Simulation summary

We ran DFT-HSE06 on oxygen interstitial near the heterointerface of an amorphous HfO₂ film on amorphous SiO₂ (2.2 Å into the amorphous SiO2 from interface 2, bonded to 1 O + 1 Si at charge 0, bonded to 1 Hf + 1 Si at charge -2) (remark: one site in one model; a metastable level; includes a wider rearrangement of the stack; the defect moves or rebonds away from this site; not converged with the cell's size; this method missed its lab check; includes rebonding) and found that its vertical level above valence band of amorphous HfO2 (charge -1 to -2) is 3.37 eV, its relaxation energy after the vertical transition (charge -1 to -2) is 2.28 eV and its mass-weighted displacement ΔQ between the charge states (-1/-2) is 29.6 amu^½ Å. We ran DFT-HSE06 on hydrogen interstitial near the heterointerface of an amorphous HfO₂ film on amorphous Al₂O₃ (within amorphous HfO₂, 2.3 Å off interface 2, attached to 1 O in charge state q = +1, to 2 Hf in charge state q = -1) (remark: one site in one model; a metastable level; the H stays a proton, with its electrons on the stack's own atoms; its depth differs with its charge; this method missed its lab check; includes rebonding) and found that its vertical level above valence band of amorphous HfO2 (charge -1 to 0) is 0.03 eV, its relaxation energy after the vertical transition (charge -1 to 0) is 2.47 eV and its mass-weighted displacement ΔQ between the charge states (0/-1) is 17.9 amu^½ Å.